DFT results

- RbAuS (Cmcm): MACE-MPA-0 (machine-learned potential) (remark: doubtful: it relaxed to a cell whose proportions differ from the given one's by over 8%; without LO-TO splitting) ω<sub>max</sub>(Γ) 340 cm^-1
- Ge<sub>2</sub>SeTe (R3m): rVV10 (remark: without LO-TO splitting) ω<sub>max</sub>(Γ) 199 cm^-1
- intermetallic HfMnAu<sub>4</sub> (C2/m): GGA-PBEsol bulk modulus B<sub>0</sub> 159 GPa
- BaSr2Sb2 (P-3m1): evGW@r2SCAN theoretical band-gap energy 1.3 eV